Computed values

At the SOGGA level, cadmium on the mercury site (5-fold site) in HgTeO₃ (mercury(II) tellurite) (space group P1̄, No. 2) (1 in every 8 substituted) (remark: doubtful: it includes the strain energy of another functional's geometry) shows a substitution energy of -1.68 eV.
At the SevenNet-0 (machine-learned potential) level, phosphorus on the selenium site (site 1 of 2) in Nb₂MoSe₂Te₄ (space group P3m1, No. 156) (1 in every 8 substituted) (remark: doubtful: it includes the strain energy of another functional's geometry) shows a substitution energy of 0.78 eV.
At the DFT (r2SCAN) level, scandium on the tin site in ZnSnBi₂ (space group I4̄2d, No. 122) (1 in every 8 substituted) shows a substitution energy of -0.30 eV.
At the DFT-PBEsol level, hafnium on the scandium site in ScNbAs (space group P4/nmm, No. 129) (1 in every 8 substituted) shows a substitution energy of 0.37 eV.
According to DFT-PBEsol, barium on the lanthanum site (6-fold site) in La₄Ti₃O₁₂ (space group R3̄, No. 148) (1 in every 12 substituted) has a substitution energy of 3.92 eV.
According to DFT (LDA), Ge substituting for Sb in Y3SbO7 (space group Cmcm) (1 in 4) (remark: doubtful: it includes the strain energy of another functional's geometry) has a substitution energy of 0.17 eV.
At the AM05 level, thallium on the mercury site in Ag₂HgSnS₂Te₂ (space group C2, No. 5) (1 in every 4 substituted) (remark: doubtful: it includes the strain energy of another functional's geometry) shows a substitution energy of 0.22 eV.
At the PET-OMat-S+D3(BJ) (machine-learned potential) level, chlorine on the bromine site (site 1 of 3) in Rb₂CuBr₃ (space group Pnma, No. 62) (1 in every 24 substituted) shows a substitution energy of -0.40 eV.
At the MS-B86bl level, lead on the indium site in PdNi₄In (space group F4̄3m, No. 216) (1 in every 4 substituted) (remark: doubtful: it includes the strain energy of another functional's geometry) shows a substitution energy of 1.13 eV.
According to optB88-vdW, Cl substituting for N in CuPN2 (space group I-42d) (1 in 16) (remark: doubtful: it includes the strain energy of another functional's geometry) has a substitution energy of 4.38 eV.
According to hybrid DFT (HSE06), Sn substituting for Sc (15-fold site) in Sc5Si3 (space group P63/mcm) (1 in 20) (remark: doubtful: it includes the strain energy of another functional's geometry) has a substitution energy of 1.72 eV.
According to hybrid DFT (HSE06), Sb substituting for P in BaInP (space group Pnma) (1 in 8) (remark: doubtful: it includes the strain energy of another functional's geometry) has a substitution energy of 0.29 eV.
According to DFT (r2SCAN), antimony on the germanium site in A15 V₃Ge (space group Pm3̄n, No. 223) (1 in every 8 substituted) has a substitution energy of 0.51 eV.
According to DFT (r2SCAN), niobium on the tin site in ZrSnSe₄ (space group I4̄, No. 82) (1 in every 5 substituted) has a substitution energy of -0.52 eV.
According to DFT-PBEsol, lead on the tantalum site in Ta₂Si (ditantalum silicide) (space group I4/mcm, No. 140) (1 in every 16 substituted) has a substitution energy of 3.60 eV.
At the PET-MAD-S 1.6 (machine-learned potential) level, lanthanum on the yttrium site in CrB-type yttrium monosilicide (1 in every 16 substituted) shows a substitution energy of 0.42 eV.
According to DFT-PBEsol, calcium on the titanium site in hexagonal titanium diboride (1 in every 8 substituted) has a substitution energy of 4.20 eV.
At the PET-OMAD-S (machine-learned potential) level, Sb substituting for Se (next to 1 Mo and 2 Ti) in TiMo3Se3Te5 (space group P1) (1 in 6) (remark: doubtful: it includes the strain energy of another functional's geometry) shows a substitution energy of 1.76 eV.
At the DFT (r2SCAN) level, phosphorus on the sulfur site in Be₂SSe (space group P4̄m2, No. 115) (1 in every 16 substituted) shows a substitution energy of 3.13 eV.
According to optB88-vdW, lead on the tin site (next to 6 Se) in TaSn₂SSe₅ (space group P3m1, No. 156) (1 in every 8 substituted) (remark: doubtful: it includes the strain energy of another functional's geometry) has a substitution energy of 0.80 eV.
According to r2SCAN+rVV10, fluorine on the oxygen site (site 2 of 2) in a sheet of MoO₂Cl₂ (molybdenum dichloride dioxide) (1 in every 8 substituted) (remark: doubtful: it includes the strain energy of another functional's geometry) has a substitution energy of -0.81 eV.
At the PET-OMat-S (machine-learned potential) level, bismuth on the selenium site in Mg₂CdHgSe₄ (space group I4̄2m, No. 121) (1 in every 16 substituted) shows a substitution energy of 2.59 eV.
According to DFT (r2SCAN), silicon on the germanium site in BaNiGe (space group Pnma, No. 62) (1 in every 8 substituted) has a substitution energy of 0.07 eV.
According to DFT-PBEsol, Pd substituting for Cu (site 3 of 3) in Sr2Cu4AlGe3 (space group C222) (1 in 12) has a substitution energy of -1.06 eV.